Calculated properties

compound; space group; system; theory; remark; result
silanol-terminated (101) alpha-cristobalite SiO2 with 4.9 Q³ Si-OH sites per nm²; -; ordered monolayer of the silanetriol C11H24O3Si (O-H* + R-Si(OH)3 → O-Si(OH)2R* + H2O, R = undec-10-enyl), 1-molecule cell, 2.45 molecules/nm²; rev-vdW-DF2; the silanes aren't cross-linked; "number of gauche dihedrals in the tail chains 0 per cell; avg. no. of bonds to substrate 1 per molecule; adsorbate–surface Si–O bond length 1.66 Å"
ZnInGaO4; No. 160; B_{Ga}; DD-RSH-CAM; the host's gap may be too wide; "ε(1+/0) − Ev 2.45 eV; donor ionization energy (1+/0) 2.02 eV"
bare Ru(0001) surface; -; "surface Ru atom (bonded to 9 Ru, and to Cl of the adsorbate; level with the adsorbate-free surface's top heavy atom; one of 3 alike) beside reacted ClF3 (split into Cl (on Ru) and 3 × F (on Ru)), adsorbate coverage of 0.99 per nm²"; r2SCAN+rVV10; other products may be lower; "shortest Ru-Ru bond distance 2.55 Å; longest Ru–Ru bond 2.73 Å; Ru–Cl(ads) bond length 2.48 Å"